First-principles data

With PBE, we obtain for orthorhombic Mn₂FeCo [Pmm2] ([001] axis strained uniaxially by +1%) (remark: doubtful) a lattice constant a of 2.461 Å, a lattice constant b of 3.917 Å, a lattice constant c of 4.346 Å, a density of 8.905 g/cm³, a mean distance to the nearest neighbour of 2.421 Å and a shortest distance from Mn to its first shell of neighbours of 2.419 Å.
Calculations on HfTiV2Si4 [Pm] with PET-OMat-S (machine-learned potential) yield a shear modulus (Hill average) of 89.25 GPa and a Young's modulus (Hill average) of 225.1 GPa.
Calculations on orthorhombic Cu₂SBr₂ [Pmmm] with rev-vdW-DF2 yield a volume of 25.1 Å³/atom.
With PBEsol, we obtain for La2Si2O7 [P21/m] a lowest optical phonon at the zone centre (negative if imaginary) of 59.77 cm⁻¹, a mean electronic relative permittivity of 3.384 and a long-wavelength refractive index (mean over directions) of 1.840. Experimentally, La2Si2O7 (phase not stated) has a refractive index of 1.762 (at 589 nm, greatest principal value).
Calculations on cubic Li₃OBr (lithium oxide bromide) [Pm3̄m] (at the lattice parameters of Li₃OCl) with SevenNet-0 (machine-learned potential) yield a lowest optical phonon at the zone centre (negative if imaginary) of 179.1 cm⁻¹.
With PBE, we obtain for orthorhombic NbWO₄ [Pmn2₁] ((001)-plane biaxial strain: +1.2%) a volume of 11.8 Å³/atom.
Calculations on tetragonal PbLaScO₄ [I4mm] (+3% [001] uniaxial strain, lateral dimensions fixed) with PBEsol yield a hole mass (harmonic mean over directions) of 0.781 m_e, an energy relative to the unstrained cell of 4.584 meV/atom and a uniaxial stress, positive in tension of 3.472 GPa.
With PET-MAD-S 1.6 (machine-learned potential), we obtain for InAl2BN4 [P3m1] a formation energy of -0.79 eV/atom.
With PET-OMAD-S (machine-learned potential), we obtain for gamma-TiH [P42/mmc] a lowest optical phonon at the zone centre (negative if imaginary) of 197.5 cm⁻¹.
Calculations on rhombohedral La₂PtGeO₆ [R3̄] (at the lattice parameters of La₂PtSiO₆) with PBEsol yield a density of states within about 0.2 eV of the Fermi level of 0.428 states/eV per atom.
Calculations on trigonal ZrMoN₂ [P3̄m1] with r2SCAN+rVV10 yield a density of states within about 0.2 eV of the Fermi level of 0.279 states/eV per atom and a mean Fermi velocity of 3.819 10⁵ m/s.
Calculations on tetragonal SrSi₂Ge [P4/mmm] (pressurized to 0.5 GPa) with MS2 yield a calculated band gap of 0.00 eV.